{"formula": "HfPt₂S₆", "sg": "R3̄", "case": "free-standing 2D crystal, 2-layer", "xc": "DFT-LDA", "calculated band-gap energy [eV]": 1.33}
{"formula": "L21 ZrCu₂In", "case": "(110) surface, t_film = 9.0 Å", "xc": "DFT (PBEsol)", "surface formation energy [J/m^2]": 1.66}
{"formula": "Hf3SnS8", "sg": "P2/m", "case": "sheet, 2 layers", "xc": "HLE16", "VBM depth below vacuum [eV]": 8.25}
{"formula": "K2S2O5", "sg": "P21/m", "case": "(010) surface, 12.3 Å film", "xc": "HISS", "calculated min. direct gap [eV]": 5.208}
{"formula": "MgMnCu₂S₄", "sg": "I4̄2m", "case": "(100) surface, t_film = 13.3 Å", "xc": "r2SCAN meta-GGA", "WF [eV]": 5.44}
{"formula": "HfSnGe₂O₈", "sg": "C2/m", "case": "v_O× (next to 2 Ge and 1 Sn), 36-atom supercell", "xc": "DFT-LDA", "calculated width of the largest electronic gap close to EF [eV]": 1.962, "calculated electronic gap between occupied and empty levels [eV]": 1.962}
{"formula": "Nb4WMo5", "sg": "P4/mmm", "case": "neutral Mo vacancy (site 1 of 3), 40-atom cell", "xc": "PBEsol+DMFT", "largest long-lived d-shell local moment in the paramagnetic state [μB]": 0.101, "max. instantaneous d moment [μB]": 1.751}
{"formula": "Mg₃La₂Co₂", "sg": "C2/m", "xc": "MACE-MPA-0 (machine-learned potential)", "frequency of the lowest Γ-point optical mode (negative values denote imaginary frequencies) [cm-1]": 67.70}
{"formula": "antiperovskite Sr₃SnO", "sg": "Pm3̄m", "case": "As_Sn, 1 in every 7 substituted", "xc": "HSE06 hybrid DFT", "calculated width of the largest electronic gap close to EF [eV]": 0.263, "calculated electronic gap between occupied and empty levels [eV]": 0.000}
{"formula": "Ba₂LaRuO₆", "sg": "P1̄", "case": "Sc_Ba, 1 in every 6 substituted", "xc": "HSE06 hybrid DFT", "remark": "not the ground state; doubtful: it includes the strain energy of another functional's geometry", "substitutional energy [eV]": -0.10}
{"formula": "CaMnRhP₂", "sg": "I4̄m2", "case": "(100) surface, t_film = 5.9 Å", "xc": "PET-OMat-S (machine-learned potential)", "surface formation energy [J/m^2]": 1.34}
{"formula": "TiSnSe₄", "sg": "C2/m", "xc": "rVV10", "a-axis lattice constant [Å]": 24.67, "lattice constant b [Å]": 3.740, "lattice parameter c [Å]": 6.753, "mass density [g/cc]": 5.341, "mean NN distance [Å]": 2.635, "angle between the a and c axes of the conventional cell [degrees]": 105.6}
{"formula": "Sc₆In₂O", "sg": "Fm3̄m", "xc": "TM", "D(E) averaged from about 0.4 eV below to about 0.4 eV above EF [states/eV per atom]": 1.046}
{"formula": "Nb₃MnS₆", "sg": "P6₃22", "case": "Cu_Mn, 1 in every 4 substituted", "xc": "PET-OMat-S (machine-learned potential)", "substitutional energy [eV]": 0.91}
{"formula": "ordered Zr₀.₅Ti₀.₅As", "sg": "P6₃mc", "case": "(112̄0) surface, t_film = 7.4 Å", "xc": "r2SCAN meta-GGA", "surface formation energy [J/m^2]": 1.45}
{"formula": "Ba₃AuAg₃", "sg": "C2/m", "xc": "HSE06 hybrid DFT", "calculated band-gap energy [eV]": 0.00}